| Formula | Space group | System | Theory | Remark | Conduction-band effective mass [m₀] |
|---|---|---|---|---|---|
| Pb<sub>2</sub>CdBeTe<sub>4</sub> | P3m1 | - | DFT (PBEsol) | - | 0.56 |
| Mo<sub>4</sub>SeTe<sub>7</sub> | P3m1 | -1.2% (0001) biaxial strain | DFT-LDA | - | 0.45 |
| K<sub>2</sub>PdF<sub>3</sub>Cl | Amm2 | - | DFT (r2SCAN) | doubtful | 1.69 |
| BaPbScNbO6 | R3 | - | revTPSS | - | 0.82 |
| Ba<sub>2</sub>Zn<sub>2</sub>Se<sub>3</sub>S | C2/m | - | DFT (PBEsol) | - | 0.31 |
| Rb<sub>2</sub>CaBr<sub>4</sub> | I4/mmm | - | LAK | - | 0.40 |
| InGaAl8As4P6 | Pm, no. 6 | ε_biax = +1.5% in the (001) plane, all other strains zero | TASK | doubtful | 0.34 |
| AgPbSeF | P4/nmm | - | r2SCAN+rVV10 | - | 0.71 |